Calculated properties

Calculations on Ba₃Si₄Sr in Pmm2 with DFT-r2SCAN yield a formation energy from the elements of -0.53 eV per atom.
With DFT-HSE06, we obtain for LaNaP₄S₁₂Sn₂ in P1 a computed smallest direct band-gap energy Eg,dir of 3.14 eV and a computed band gap with SOC of 2.97 eV.
Calculations on L12 CoNi₃ with DFT-r2SCAN yield a G of 92 GPa and a modulus of elasticity in tension of 241 GPa.
With r²SCAN+rVV10, we obtain for Ga₂GeP₄Zn in I-42m a net magnetization of 0.00 Bohr magnetons per atom.
With DFT-r2SCAN, we obtain for F₂HTm in Pnma (remark: 4f moments left out) a net magnetization of 0.00 Bohr magnetons per atom.
With Boltzmann equation in r²SCAN, we obtain for Cs₅P₃Sn in Pnma (temperature: 300) a mean fractional phonon linewidth at T = 300 K from r²SCAN Boltzmann transport calculations of 9.60 %.
With Boltzmann equation in PET-MAD, on a structure that the potential relaxed and DFT didn't, we obtain for HgMg₈O₂₄V₆ in I-4 (temperature: 300) a relative weight of the Wigner coherence term in κ_lat at 300 K (BTE with an ML interatomic potential) of 24.01 %, a four-phonon scattering fraction for heat-carrying phonons at 300 K (BTE, MLIP) of 4.2 %, a phonon mean free path at 50% cumulative lattice thermal conductivity at 300 K (BTE, machine-learning potential) of 28.6 nm, a 300 K lattice thermal conductivity (LTC) along a from the Peierls–Boltzmann equation using a machine-learned potential of 3.46 W/m-K, a BTE-calculated LTC along the b axis at 300 K using a machine-learning force field (MLFF) of 3.46 W/m-K and a MLIP-based BTE lattice thermal conductivity along c at 300 K of 2.37 W/m-K.
Calculations on the (101) O₂₇Pt₈Y₈ surface in P-4m2 with DFT-r2SCAN yield a γ_surf of 1.12 J/m².
Calculations on zinc-blende BeSe with DFT-r2SCAN yield a calculated density of 4.24 g/cm^3 and a formation energy ΔEcp relative to the most competing phases of -941 meV/atom. In experiments on it, the density is 4.315 g/cm³ (sphalerite).
With Boltzmann equation in r²SCAN, we obtain for BeGeN₂ in I-42d (temperature: 300) a direction-averaged lattice contribution to the thermal conductivity at 300 K from Boltzmann transport theory at the r2SCAN level of 78.98 W/m-K, a lowest directional κL at 300 K (r2SCAN) of 74.0 W/m-K, a ratio of largest to smallest principal lattice thermal conductivity at 300 K from the phonon Boltzmann equation at the r²SCAN level of 1.19, a mean fractional phonon linewidth at T = 300 K from r²SCAN Boltzmann transport calculations of 0.23 % and a proportion of κL due to wave-like phonon tunnelling at 300 K (Boltzmann equation, r2SCAN) of 0.39 %.
With DFT-PBEsol, we obtain for CInTiZr in P6₃mc a net magnetization of 0.00 Bohr magnetons per atom.
Calculations on Ni₅O₁₅Sr₆ in R32 with r²SCAN+U, quasi-harmonic to first order yield a mean linear thermal expansivity α (r2SCAN+U, T = 300 K) of 11.7 10⁻⁶/K, an average linear CTE (300–1000 K, r2SCAN+U) of 13.1 10⁻⁶/K, a mode-averaged Gruneisen parameter ⟨γ⟩ at T = 300 K calculated with r²SCAN+U of 1.51, an isochoric thermal pressure coefficient γV at 300 K from r2SCAN with a Hubbard U correction of 3.93 MPa/K, an αa(300 K) from r2SCAN+U of 13.0 10⁻⁶/K and a r2SCAN+U linear CTE along b at 300 K of 13.0 10⁻⁶/K.